Calculated properties

We ran PBEsol on Li3BiO4 (No. 69) (remark: doubtful: it relaxed to a cell whose proportions differ from the given one's by over 8%) and found that its V/N is 10 A^3/atom.
When Ga2AlAs3 (No. 119) is calculated with PET-OMAD-S (machine-learned potential), the V/N is 23 A^3/atom.
We ran PET-OMat-S (machine-learned potential) on TiCoNiZn (No. 119) and found that its V/N is 12 A^3/atom.
We ran MACE-MPA-0 (machine-learned potential) on Zr2Te3Se (No. 8) and found that its V/N is 26 A^3/atom.
We ran EAM (force field) on PtAg3 (No. 166) and found that its V/N is 16 A^3/atom.
When RbTlLiMnH6 (No. 156) is calculated with r2SCAN, the V/N is 14 A^3/atom.
When Ti2NiPtAl10 (I4/mmm) is calculated with r²SCAN+rVV10, the V/N is 16 A^3/atom.
When Cd4ZnSTe2Se2 (C2) is calculated with r2SCAN, the V/N is 29 A^3/atom.
When Mg2Zn8Se2TeS7 (No. 6) is calculated with SevenNet-l3i5 (machine-learned potential), the V/N is 22 A^3/atom.
When AgPbSeF (No. 129) is calculated with HSE06, the V/N is 20 A^3/atom.
When Sr2O5I (No. 5) is calculated with PBEsol, the V/N is 18 A^3/atom.
We ran PET-OMat-S (machine-learned potential) on Cs2PtHgBr6 (No. 139) and found that its V/N is 37 A^3/atom.